When a Ti dopant on a Mn site in monoclinic ZrMnIr (C2/m, #12) (1 out of 12) is calculated with hybrid DFT (HSE06), the N(E) within ~0.4 eV of EF is 0.604 states/eV per atom, the degree of spin polarisation around EF is -0.37 % and the highest spin moment of any atom is 3.740 μ_B. When hexagonal Y3RhGa3Sn2 (10-10) (P-62m, #189) (6.2 Å thick layer) is calculated with DFT (LDA) (remark: doubtful: it includes the strain energy of another functional's geometry), the surface energy is 1.19 J m⁻². When a 2D slab of triclinic niobium oxydibromide (P-1, #2) (2L) is calculated with HSE06+D3(BJ), the calculated direct band gap is 2.001 eV. We ran HISS on the (100) surface of GdPd2Si (Pnma) (7.3 Å film) and found that its N(E) within ~0.2 eV of EF is 0.360 states/eV per atom, its degree of spin polarisation around EF is 29.09 % and its highest spin moment of any atom is 7.171 μ_B.